{"formula": "orthorhombic AlB2P2As", "sg": "Imm2", "xc": "DFT-r2SCAN", "volume [Å³ per atom]": 15.0}
{"formula": "SrAl3Si", "sg": "I4mm", "xc": "MS-PBEl", "formation energy [eV per atom]": -0.22}
{"formula": "rhombohedral GaBiF6", "sg": "R-3", "xc": "DFT-r2SCAN", "elastic constant C13 [GPa]": 19.26, "elastic constant C33 [GPa]": 65.35, "elastic constant C44 [GPa]": 39.22, "Poisson's ratio (Hill average)": 0.118, "longitudinal speed of sound in a polycrystal [km/s]": 2.914, "transverse speed of sound in a polycrystal [km/s]": 1.918}
{"formula": "tetragonal Zn2Ba2OSe2F2", "sg": "I4/mmm", "xc": "DFT-HSE06", "electron effective mass [electron masses]": 0.34}
{"formula": "rhombohedral Nb5Hf2", "sg": "R-3m", "xc": "r²SCAN+rVV10", "density of states within about 0.2 eV of the Fermi level [states/eV per atom]": 1.383}
{"formula": "trigonal VZrTa3N5", "sg": "P3m1", "xc": "r²SCAN+SOC", "density of states within about 0.2 eV of the Fermi level [states/eV per atom]": 0.226}
{"formula": "L12 Co3Pt", "xc": "DFT-PBEsol", "magnetic moment [μB per atom]": 1.39}
{"formula": "YIn2AlN4", "sg": "Pm", "xc": "DFT-r2SCAN", "lowest optical phonon at the zone centre (negative if imaginary) [cm⁻¹]": 90.14}